First-principles data

compound & symmetry & system & functional & remark & result \\
\hline
HfCoAl$_{2}$ & P4/mmm & neutral Co self-interstitial, 32-atom supercell & r2SCAN+rVV10 & - & density of states within about 0.4 eV of the Fermi level 0.459 states/eV per atom; spin polarisation near the Fermi level -12.00 %; largest spin moment on one atom 1.172 μB \\
Ca3Sc3ZnS8 & R-3m & Te substituting for S (6-fold site), 1 in 16 & HSE12 & - & density of states within about 0.4 eV of the Fermi level 0.191 states/eV per atom \\
Sr$_{2}$Pd$_{4}$AuGa$_{3}$ & P$\bar{4}$m2 & Ga-site Zn (5-fold site), 16.7% Zn-doped & WC & - & density of states within about 0.4 eV of the Fermi level 0.445 states/eV per atom \\
Y$_{9}$ZrIn$_{6}$ & P$\bar{1}$ & small pair separation & GGA-PBEsol & - & density of states within about 0.4 eV of the Fermi level 0.943 states/eV per atom; interaction energy of the pair (negative for attraction) -0.268 eV \\
Ti2Pd2Au2InAl & P-4m2 & neutral Al vacancy, 32-atom cell & HSE & doubtful: the average over energy may be far from the value at the Fermi level itself, and can even change the other way & density of states within about 0.4 eV of the Fermi level 0.451 states/eV per atom \\
IrIn$_{3}$ & P4$_{2}$/mnm & In-site Hg (2-fold site), site fraction 1/24 & GGA-PBEsol & - & density of states within about 0.4 eV of the Fermi level 0.327 states/eV per atom \\
Ag$_{2}$AlTeSe$_{4}$ & P1 & - & DFT-LDA & - & density of states within about 0.4 eV of the Fermi level 0.363 states/eV per atom \\
PdCu4In & F-43m & neutral H interstitial, 24-atom cell & OFR2 & - & density of states within about 0.4 eV of the Fermi level 0.340 states/eV per atom \\
Ta$_{2}$W$_{3}$MoN$_{6}$ & P3m1 & neutral N vacancy defect (next to 4 W), 48-atom supercell & r²SCAN & - & density of states within about 0.4 eV of the Fermi level 0.532 states/eV per atom \\
CaLaFe2O6 & R32 & neutral La-on-Ca antisite, 40-atom cell & BEEF-vdW & - & density of states within about 0.4 eV of the Fermi level 0.506 states/eV per atom; spin polarisation near the Fermi level -59.89 %; net spin moment of the cell 25.76 μB; largest spin moment on one atom 2.812 μB \\
BaPtBiO6 & P312 & F substituting for O, 1 in 18 & HSE & doubtful: the cells may differ in a second way, such as a distortion that only some of them made, so their differences needn't come from the stated change & density of states within about 0.4 eV of the Fermi level 0.344 states/eV per atom \\
Ti2As & Pnma & Sn substituting for As, 1 in 8 & DFT-LDA & - & density of states within about 0.4 eV of the Fermi level 0.906 states/eV per atom \\